Relaxed structures from a DFT study of interstitial Cl in Ga3AlP4 (P-43m)

They can include metastable forms and reference structures, such as a clean host or a free molecule. Learned potentials proposed many of the starting structures, and made any amorphous part.

A periodic cell (Al6ClGa18P24, net moment 1 μB), relaxed in DD-RSH-CAM:
49
Lattice="-5.4595 -5.4595 5.4595 -5.4595 5.4595 5.4595 -5.4595 0 -10.9189" pbc="T T T"
P -6.816 1.362 -6.84
P -9.525 4.055 -6.738
Ga -8.225 -2.768 -5.515
Al -10.84 -0.047 -5.474
Al -5.475 0.052 -5.416
Ga -8.147 2.699 -5.422
Al -10.917 5.418 -5.437
P -6.879 -1.395 -4.19
P -9.553 -4.122 -4.102
P -12.237 -1.371 -4.111
P -9.535 1.354 -4.087
P -12.062 4.034 -3.9
Ga -2.701 0.137 -2.893
Ga -8.141 0.02 -2.767
Ga -10.896 -2.742 -2.74
Ga -13.593 -0.113 -2.64
Ga -10.741 2.699 -2.559
P -4.755 -0.737 -2.211
P -9.542 -1.311 -1.44
P -6.904 1.493 -1.371
P -12.24 1.332 -1.34
P -9.513 4.187 -1.257
Cl -3.512 -1.374 -0.163
Ga -8.152 -2.621 -0.101
Al -5.522 0.101 -0.105
Al -10.877 -0.017 0.002
Ga -8.18 2.818 0.052
P -9.526 -3.937 1.237
P -6.772 -1.332 1.303
P -9.499 1.344 1.341
P -4.101 1.367 1.34
P -12.265 -1.339 1.363
P -6.757 4.123 1.385
Ga -10.98 2.645 2.605
Ga -10.907 -2.704 2.714
Ga -5.458 -2.747 2.695
Ga -13.624 0.011 2.744
Ga -8.15 -0.022 2.719
Ga -2.706 -0.021 2.705
Ga -5.393 2.756 2.748
P -4.084 -1.401 4.041
P -6.818 -4.117 4.098
P -9.511 -1.376 4.079
P -6.727 1.309 4.077
P -12.239 1.364 4.112
Al -10.856 -0.023 5.44
Ga -8.167 -2.735 5.465
Ga -7.749 2.309 5.914
P -9.524 1.214 6.94

A periodic cell (Al6ClGa18P24, charge -1), relaxed in DD-RSH-CAM:
49
Lattice="-5.4595 -5.4595 5.4595 -5.4595 5.4595 5.4595 -5.4595 0 -10.9189" pbc="T T T"
P -6.829 1.347 -6.845
Ga -8.226 -2.705 -5.515
Al -5.474 0.016 -5.458
Ga -8.198 2.661 -5.465
Al -10.926 -0.006 -5.444
P -9.671 -4.095 -4.1
P -6.844 -1.256 -4.082
P -9.574 1.346 -4.097
P -4.085 1.346 -4.107
Ga -10.931 2.741 -2.785
Ga -10.96 -2.715 -2.733
Ga -5.409 -2.699 -2.698
Ga -8.203 0.032 -2.699
Ga -2.715 0.001 -2.749
Ga -5.452 2.66 -2.724
P -12.3 1.358 -1.526
P -9.571 -1.364 -1.358
P -6.83 -4.093 -1.262
P -14.991 -1.347 -1.349
P -4.062 -1.316 -1.327
P -6.801 1.348 -1.329
P -9.598 4.04 -1.309
Ga -8.197 -2.712 0.028
Al -10.935 0.011 0.021
Al -5.452 0.003 0.03
Ga -8.125 2.736 0.024
P -1.364 -1.339 1.33
Cl -12.227 1.308 1.303
P -12.293 -1.527 1.373
P -6.803 -1.368 1.374
P -9.392 1.358 1.392
P -4.098 1.387 1.362
P -6.779 4.103 1.386
Ga -5.452 -2.735 2.712
Ga -2.73 0.008 2.7
Ga -13.694 -0.063 2.763
Ga -8.115 0 2.761
Ga -5.437 2.74 2.763
P -6.827 -4.087 4.064
P -9.572 -1.35 4.072
P -4.132 -1.318 4.056
P -6.796 1.376 4.137
Al -5.488 -5.442 5.431
Ga -8.21 -2.729 5.418
Al -10.918 0.004 5.474
Ga -8.184 2.738 5.466
P -6.847 -1.382 6.782
P -9.565 1.366 6.795
Ga -8.204 -0.007 8.116

A periodic cell (Al6ClGa18P24, net moment 1 μB), relaxed in DD-RSH-CAM with forces of up to 0.12 eV/Å left:
49
Lattice="-5.4595 -5.4595 5.4595 -5.4595 5.4595 5.4595 -5.4595 0 -10.9189" pbc="T T T"
P -6.682 -1.228 -9.563
P -6.815 1.36 -6.849
P -9.518 -1.206 -6.689
Ga -8.136 -2.698 -5.475
Al -5.468 -0.028 -5.506
Ga -8.22 2.686 -5.5
Al -10.936 0.075 -5.381
P -9.613 -4.03 -4.237
P -4.1 1.308 -4.168
P -6.785 -1.363 -4.091
P -9.559 1.389 -4.049
Ga -10.926 -2.734 -2.762
Ga -2.759 -0.038 -2.787
Ga -5.482 2.631 -2.815
Ga -13.573 -0.072 -2.652
Ga -8.195 -0.031 -2.742
Ga -10.943 2.731 -2.712
P -9.55 -1.397 -1.375
P -4.097 -1.401 -1.366
P -6.831 1.321 -1.38
P -9.568 4.072 -1.386
P -12.212 1.323 -1.291
Ga -8.169 -2.798 -0.051
Al -10.902 -0.076 0.029
Al -5.468 -0.039 -0.019
Ga -8.269 2.624 -0.027
P -12.322 -1.427 1.322
P -4.105 1.32 1.334
P -6.914 3.959 1.336
P -6.809 -1.398 1.355
P -9.586 1.289 1.376
Ga -13.838 -0.062 2.512
Ga -8.187 -0.027 2.72
Ga -2.712 0.007 2.712
Ga -10.939 2.663 2.729
Ga -5.473 2.668 2.695
Ga -5.412 -2.565 2.89
P -12.507 1.26 3.837
P -6.844 -4.088 4.005
P -9.567 -1.475 3.997
P -6.843 1.35 4.116
P -4.13 4.06 4.059
Al -11.352 -0.407 5.019
Al -5.446 -5.39 5.345
Ga -8.209 -2.776 5.434
Ga -8.034 2.869 5.48
Cl -10.574 1.341 5.937
P -6.841 -1.379 6.787
P -8.847 1.987 7.515

A periodic cell (Al6ClGa18P24, net moment 1 μB), relaxed in HSE06 with forces of up to 0.14 eV/Å left:
49
Lattice="-5.4595 -5.4595 5.4595 -5.4595 5.4595 5.4595 -5.4595 0 -10.9189" pbc="T T T"
Al -5.478 -0.014 -10.863
P -6.839 1.27 -6.891
P -9.548 -1.381 -6.794
P -9.562 4.107 -6.791
Ga -8.259 2.604 -5.539
Ga -8.178 -2.738 -5.421
Al -10.925 -0.019 -5.432
Al -5.464 0.007 -5.421
P -9.687 -3.977 -4.063
P -6.788 -1.381 -4.09
P -9.565 1.34 -4.07
P -3.969 1.251 -4.056
P -12.284 4.037 -4.089
Ga -8.121 0.002 -2.769
Ga -11.018 -2.64 -2.694
Ga -2.65 -0.075 -2.677
Ga -13.674 0.027 -2.697
Ga -5.348 2.572 -2.695
Ga -10.923 2.71 -2.707
P -9.461 -1.343 -1.439
P -4.095 -1.376 -1.332
P -12.275 1.342 -1.328
P -6.815 1.35 -1.346
P -9.573 4.067 -1.298
P -6.855 -3.906 -1.133
Al -10.841 -0.07 -0.069
Al -5.463 -0.005 0.029
Ga -8.143 2.729 0.042
Ga -8.22 -2.583 0.166
P -11.661 -2.201 0.713
P -4.089 1.345 1.381
P -9.549 1.368 1.35
P -6.77 4.065 1.396
P -6.814 -1.285 1.479
Cl -12.311 -0.117 1.906
Ga -2.736 -0.073 2.69
Ga -5.475 -2.73 2.776
Ga -8.206 0.058 2.778
Ga -10.92 2.716 2.763
Ga -5.433 2.701 2.766
Ga -14.055 0.468 3.179
P -6.821 -4.102 4.144
P -9.585 -1.35 4.092
P -6.815 1.367 4.141
Ga -8.221 -2.721 5.472
Al -10.946 0.007 5.487
Ga -8.203 2.707 5.478
P -6.891 -1.323 6.834
P -9.583 1.371 6.854

A periodic cell (Al6ClGa18P24, net moment 1 μB), relaxed in DD-RSH-CAM with forces of up to 0.12 eV/Å left:
49
Lattice="-5.4595 -5.4595 5.4595 -5.4595 5.4595 5.4595 -5.4595 0 -10.9189" pbc="T T T"
P -6.831 1.322 -6.839
Ga -8.169 -2.798 -5.511
Al -5.468 -0.038 -5.478
Ga -8.269 2.624 -5.486
Al -10.902 -0.076 -5.43
P -9.559 -4.151 -4.168
P -6.809 -1.398 -4.104
P -9.586 1.289 -4.083
P -4.105 1.32 -4.125
P -12.244 4.096 -4.091
Ga -10.941 -2.828 -2.815
Ga -5.473 2.668 -2.765
Ga -8.187 -0.027 -2.74
Ga -2.712 0.007 -2.747
Ga -10.939 2.663 -2.73
Ga -5.412 -2.565 -2.57
P -12.507 1.26 -1.622
P -9.567 -1.475 -1.463
P -9.556 4.058 -1.366
P -6.842 1.35 -1.343
P -4.058 -1.206 -1.229
Al -11.352 -0.407 -0.44
Ga -8.209 -2.776 -0.026
Ga -8.034 2.869 0.021
Al -5.476 0.075 0.078
Cl -10.574 1.341 0.477
P -12.373 -1.501 1.336
P -6.841 -1.379 1.328
P -4.1 1.389 1.411
P -6.682 4.232 1.356
P -8.847 1.987 2.056
Ga -5.466 -2.734 2.697
Ga -13.678 -0.038 2.672
Ga -2.736 -0.031 2.717
Ga -5.484 2.731 2.748
Ga -8.114 -0.072 2.808
P -12.303 1.371 4.005
P -6.815 -4.1 4.07
P -9.589 -1.399 4.059
P -4.09 -1.397 4.085
P -4.108 4.072 4.074
P -6.753 1.323 4.168
Al -10.906 0.07 5.345
Ga -8.22 -2.773 5.419
Ga -8.136 2.761 5.444
Al -5.468 5.431 5.413
P -9.614 1.429 6.682
P -6.863 -1.427 6.781
Ga -8.378 -0.062 7.972

A periodic cell (Al6ClGa18P24, atomic moments summing to 0.5 μB), relaxed in r2SCAN:
49
Lattice="-5.4595 -5.4595 5.4595 -5.4595 5.4595 5.4595 -5.4595 0 -10.9189" pbc="T T T"
P -6.806 -1.327 -9.547
P -9.54 -1.286 -6.768
P -6.821 1.372 -6.819
Al -5.461 -0.007 -5.473
Ga -8.197 2.743 -5.463
Al -10.893 -5.42 -5.441
Ga -8.189 -2.719 -5.444
Al -10.938 0.067 -5.423
P -9.503 -4.107 -4.088
P -12.192 -1.433 -4.078
P -6.857 -1.318 -4.09
P -9.566 1.407 -4.074
Ga -5.453 2.673 -2.795
Ga -10.861 -2.781 -2.717
Ga -5.509 -2.663 -2.716
Ga -13.52 -0.079 -2.658
Ga -8.219 0.028 -2.716
Ga -2.731 0.022 -2.722
Ga -10.91 2.769 -2.72
P -9.554 -1.363 -1.355
P -15.01 -1.333 -1.363
P -6.822 1.373 -1.37
P -9.53 4.122 -1.374
P -4.097 -1.352 -1.335
P -12.264 1.401 -1.35
Ga -8.172 -2.705 0.015
Al -10.907 0.027 0.007
Al -5.468 0.032 0.027
Ga -8.166 2.766 -0.003
P -9.535 -4.116 1.328
P -12.26 -1.375 1.337
P -6.796 4.149 1.349
Cl -5.351 -3.524 1.365
P -7.016 -1.127 1.406
P -4.098 1.382 1.374
P -9.626 1.488 1.352
Ga -13.599 -0.007 2.713
Ga -2.728 0.034 2.718
Ga -5.41 2.787 2.665
Ga -8.332 0.182 2.764
Ga -5.916 -2.274 3.135
P -9.564 -1.44 3.994
P -6.719 1.418 3.99
P -12.269 1.366 4.081
P -6.907 -4.076 4.21
Al -10.844 -0.059 5.372
Ga -8.035 2.772 5.365
Ga -8.241 -2.7 5.515
P -8.733 0.725 6.221

A periodic cell (Al6ClGa18P24, atomic moments summing to 0.5 μB), relaxed in r2SCAN:
49
Lattice="-5.4595 -5.4595 5.4595 -5.4595 5.4595 5.4595 -5.4595 0 -10.9189" pbc="T T T"
Ga -8.172 0.041 -8.183
P -6.825 1.385 -6.814
Al -5.483 0.026 -5.451
Ga -8.129 2.79 -5.511
Ga -8.59 -2.278 -5.002
P -9.449 1.419 -4.199
P -9.669 -4.076 -4.01
P -6.86 -1.129 -3.899
Ga -10.826 2.773 -2.888
Ga -10.976 -2.698 -2.678
Ga -5.47 -2.7 -2.741
Ga -2.751 -0.003 -2.744
Ga -8.221 0.182 -2.588
P -11.682 0.728 -2.193
P -9.454 -1.436 -1.354
P -4.114 -1.341 -1.357
P -9.584 4.107 -1.369
P -6.807 1.479 -1.287
Al -10.832 -0.054 -0.076
Cl -12.274 1.937 -0.107
Ga -8.128 -2.78 0.002
Al -5.475 0.022 0.014
Ga -8.206 2.787 0.038
P -12.267 -1.309 1.331
P -1.374 -1.323 1.347
P -9.555 -4.083 1.36
P -6.812 -1.372 1.37
P -9.54 1.365 1.362
P -4.102 1.371 1.371
P -6.818 4.135 1.365
Ga -10.924 -2.692 2.707
Ga -5.46 -2.73 2.739
Ga -13.656 0.023 2.725
Ga -8.172 0.015 2.723
Ga -5.469 2.751 2.728
P -6.84 -4.106 4.05
P -9.537 -1.361 4.074
P -4.142 -1.282 4.084
P -12.254 1.353 4.07
P -6.838 1.399 4.094
Al -5.48 -5.419 5.435
Ga -8.205 -2.784 5.402
Al -10.899 0.003 5.438
Ga -8.192 2.767 5.447
Al -5.495 0.064 5.481
P -6.843 -1.437 6.732
P -9.563 1.402 6.794
Ga -8.264 -0.081 8.056
P -9.566 -1.335 9.547
